WMo2S6 (Cm), sheet, 1 layer by DFT-PBE → E_vac − E_CBM 4.04 eV
CdHgS₂, (112̄0)-cut slab, around 8 angstroms thick, outermost sulfur swapped out for tellurium by DFT-PBEsol → E_vac − E_CBM 4.00 eV